First-principles data

r2SCAN run on Y2BiTe in R-3m, neutral O interstitial, 28-atom cell finished: density of states within about 0.4 eV of the Fermi energy = 0.335 states/eV per atom
MN15-L run on L12 AgPt3 in Pm-3m, no. 221, Y_Ag, x_Y = 12.5% finished: density of states within about 0.4 eV of the Fermi energy = 0.804 states/eV per atom
PBEsol run on CuTi5 in Cmmm, no. 65, Ni_Cu, 1 of 6 replaced finished: density of states within about 0.4 eV of the Fermi energy = 1.468 states/eV per atom
PBEsol run on Bi2In2Zr5Hf3 in Imm2, no. 44 finished: density of states within about 0.4 eV of the Fermi energy = 0.839 states/eV per atom, ΔH_mix relative to Hf4InBi (Cmmm) and Zr4InBi (Cmmm) = 1.108 meV atom⁻¹
PBEsol run on In2AgCuTe4 in Pm, no. 6 finished: density of states within about 0.4 eV of the Fermi energy = 0.130 states/eV per atom, ΔH_mix relative to AgInTe2 (Pmn21) and CuInTe2 (Pmn21) = 1.602 meV atom⁻¹
WC run on AlCuAg2Sc4 in R-3m, no. 166 finished: density of states within about 0.4 eV of the Fermi energy = 0.906 states/eV per atom
PBEsol run on InNi6Sb in P-6m2, no. 187, neutral V_Ni (site 1 of 2), 24 atoms/cell finished: density of states within about 0.4 eV of the Fermi energy = 0.918 states/eV per atom
r2SCAN run on γ-Ti3O5 in C2/c, Be substituting for O (site 1 of 3), 1 in 20 finished: density of states within about 0.4 eV of the Fermi energy = 0.519 states/eV per atom
r2SCAN run on YMnSi in Pnma, neutral Y-on-Mn antisite, 24-atom cell finished: density of states within about 0.4 eV of the Fermi energy = 0.607 states/eV per atom, spin polarization near the Fermi level = -5.24 %, cell spin magnetic moment = 5.325 μ_B, largest single-site spin moment (m_max) = 3.828 μ_B
PBEsol run on rhombohedral BiBaO3 in R-3, no. 148, Pd_Bi (site 2 of 2), 1 of 8 replaced finished: density of states within about 0.4 eV of the Fermi energy = 0.079 states/eV per atom
PBEsol run on AlSr in Cmcm, no. 63 finished: density of states within about 0.4 eV of the Fermi energy = 0.739 states/eV per atom
OFR2 run on Mn4N in Pm-3m, Bi substituting for Mn (12-fold site), 6.25% Bi (remark: doubtful) finished: density of states within about 0.4 eV of the Fermi energy = 0.828 states/eV per atom, spin polarization near the Fermi level = 18.29 %, cell spin magnetic moment = 1.798 μ_B, largest single-site spin moment (m_max) = 3.180 μ_B